First-principles data

Crystal  Space group  System  Functional  d(V–N) in the lowest-energy structure found [Å]
cubic Cu  Fm-3m, cubic  pair of substitutional vanadium (replacing copper) and interstitial nitrogen atoms, 108-site supercell  DFT-r2SCAN  1.76